compound; theory; activation barrier from the separately adsorbed reactants [eV]
the reaction cyclo[C(C(CH2)2)CHCHC(CH3)CHCH]* + O* → cyclo[C(C(CH2)2)CCHC(CH3)CHCH]* + OH* on Ru(10-15); RPBE//rev-vdW-DF2; 1.82
elementary step NH3* + F* → NH2* + HF* on Mo(321); RPBE//rev-vdW-DF2; 1.17